## InSb3Se6 in P21/m, (10-2) surface
the study of adsorption in HSE06+D4 (starting from r²SCAN+rVV10's structures) results
E<sub>ads</sub> of CO (HSE06+D4): -0.15 eV

## Y<sub>5</sub>Ge<sub>3</sub> in P6<sub>3</sub>/mcm, #193
r2SCAN results
compression modulus: 74 GPa

## (013) BaNd<sub>2</sub>CoO<sub>5</sub> surface in Immm, #71
band alignment (HSE06, as a correction to r²SCAN) results
remark: from the mean of two faces 0.4 eV apart; about 0.4 eV more on a face of like energy; 4f levels left out
HSE06 CBO vs. InP: 2.58 eV

## CsCl-type ruthenium monosilicide, isolated Pd solute atom
r2SCAN results
dissolution energy of palladium: 0.47 eV
solution enthalpy ΔH<sub>sol</sub> of Pd at the solid solubility limit: 0.84 eV
ΔV per Pd atom: 3.8 Å³

## Zr<sub>3</sub>S<sub>4</sub> in C2/m, #12
r2SCAN results
formation enthalpy: -1.82 eV atom⁻¹

## CdSiN2 in Pna21
HSE06 results
calculated smallest valence-to-conduction band separation at the same k-point: 3.39 eV

## Sr3Al2P4 in C2/c
DD-r²SCANH with spin-orbit coupling results
calculated bandgap: 2.27 eV

## Na<sub>3</sub>Ba<sub>9</sub>Rh<sub>2</sub> in P-3m1, #164
r2SCAN results
G-modulus: 6 GPa
elastic modulus: 15 GPa

## GaAlN<sub>2</sub> in P3m1, #156
G0W0 from r²SCAN (with r²SCAN's spin-orbit coupling added) results
calculated G0W0+SOC direct band gap: 4.74 eV
calculated G₀W₀+SOC gap difference E<sub>g</sub>(direct) − E<sub>g</sub>(fundamental): 0.00 eV

## MgZnSn in F-43m, #216
r2SCAN results
formation enthalpy: -0.13 eV atom⁻¹

## V<sub>3</sub>WTe<sub>7</sub>Se in R3m, #160
r²SCAN+rVV10 results
atomic volume: 25.4 Å^3/atom

## (001) Mg<sub>2</sub>Zr surface in I4/mmm, #139
r2SCAN results
E<sub>surf</sub>: 0.74 J/m^2

## LiAl5O8 in P4332
r2SCAN results
atomic volume: 8.8 Å^3/atom

## Ta3Re in Fm-3m, (110) surface
r2SCAN results
vacuum work function: 4.74 eV

## (100) hafnium germanate surface in I4<sub>1</sub>/amd, #141, atoms: as cut, against: GaAs
HSE06, as a correction to r²SCAN results
ionisation energy calculated with HSE06: 9.31 eV
electron affinity χ calculated with HSE06: 3.02 eV

## Bi3AsTe6 in R3m
r²SCAN+D4 results
formation enthalpy: -0.18 eV atom⁻¹

## NbV<sub>2</sub>C in P6<sub>3</sub>/mmc, #194
r2SCAN results
mass density: 6.72 g/cm3
signed distance to the hull of all other phases (positive above): 142 meV per atom
cohesive energy (E<sub>coh</sub>): 6.15 eV atom⁻¹
density of states at the Fermi level: 0.91 per eV per atom

## SrCaU<sub>2</sub>O<sub>8</sub> in R-3m, #166, point defect Y<sub>Sr</sub>
the study of a defect in HSE06 (with r²SCAN's lattice and size correction) results
HSE06 donor ionization energy: 1.06 eV
deepest defect transition level measured from the nearer of the VBM and CBM (HSE06): 1.06 eV

## zinc-blende AlAs in F-43m
r2SCAN results
hydrogenic donor binding energy: 47.8 meV
a<sub>B</sub>* of a hydrogen-like donor: 14.5 angstrom
total (electronic + ionic) dielectric constant ε<sub>0</sub> for screening of a point charge: 10.2

## (010) Mn<sub>3</sub>FeGe<sub>2</sub> surface in Ibam, #72
RPBE results
energy of oxygen adsorption with the revised Perdew–Burke–Ernzerhof (RPBE) functional: 0.33 eV
energy of carbon adsorption with the revised Perdew–Burke–Ernzerhof (RPBE) functional: 2.92 eV
RPBE adsorption energy of C relative to that of O: 2.59 eV

## Lu<sub>6</sub>In<sub>5</sub>SbO<sub>18</sub> in Cm, #8
r²SCANh results
calculated smallest valence-to-conduction band separation at the same k-point: 2.38 eV
calculated band gap in the presence of spin-orbit coupling: 2.06 eV
mass density: 8.28 g/cm3
signed distance to the hull of all other phases (positive above): 81 meV per atom

## Mo<sub>31</sub>O<sub>45</sub>(TeO<sub>3</sub>) in R3, #146
r²SCAN+U results
formation enthalpy: -1.86 eV atom⁻¹

## MnGa<sub>35</sub>N<sub>36</sub> in Cm, #8
r2SCAN results
formation enthalpy: -0.63 eV atom⁻¹

## (10-11) Zn<sub>17</sub>CoW<sub>18</sub>N<sub>36</sub> surface in P-3m1, #164
r2SCAN results
remark: perhaps lowered by a distortion
E<sub>surf</sub>: 2.28 J/m^2

## LaNiO<sub>3</sub> in Pnma, #62, point defect Vac<sub>O</sub> (q = 0), O-rich growth conditions
r2SCAN results
formation energy: 2.37 eV

## Hf<sub>6</sub>CN<sub>2</sub> in C2/m, #12
r2SCAN results
formation enthalpy: -1.11 eV atom⁻¹

## MgTi<sub>2</sub>O<sub>2</sub>(PO<sub>4</sub>)<sub>2</sub> in P2<sub>1</sub>/c, #14
HSE06 results
formation enthalpy: -2.83 eV atom⁻¹

## V<sub>2</sub>Te<sub>2</sub>O<sub>9</sub> in Fdd2, #43
r2SCAN results
compression modulus: 39 GPa

## GdHg in Pm-3m, #221
r2SCAN results
mass density: 11.44 g/cm3
signed distance to the hull of all other phases (positive above): -80 meV per atom
cohesive energy (E<sub>coh</sub>): 2.79 eV atom⁻¹
density of states at the Fermi level: 0.70 per eV per atom

## thiospinel CoRh<sub>2</sub>S<sub>4</sub>
r2SCAN results
lowest antisite pair formation energy: 0.91 eV

## (110) Th<sub>2</sub>Zr<sub>3</sub>Si<sub>4</sub> surface in P4<sub>1</sub>2<sub>1</sub>2, #92
RPBE results
energy of nitrogen adsorption with the revised Perdew–Burke–Ernzerhof (RPBE) functional: -2.64 eV

## Sc<sub>8</sub>Al<sub>7</sub>CrF<sub>48</sub> in R-3, #148
r2SCAN results
atomic volume: 13.4 Å^3/atom